{"compound": "NbPd₂Ti", "space_group": "Pmmm", "method": "r2SCAN", "ρ × λ (worst axis) [×10⁻¹⁶ Ω m²]": 17.7}